- iridium(IV) oxide (space group P42/mnm), Mo in solid solution, rich limits set by the pure elements or spontaneous vacancies, ignoring other compounds: r2SCAN meta-GGA (remark: this method missed its lab check; this route is in doubt) equilibrium activation energy of diffusion by Ir vacancies, from its most stable site (Ir-rich) 7.93 eV, equilibrium activation energy of diffusion by Ir vacancies, from its most stable site (O-rich) 5.08 eV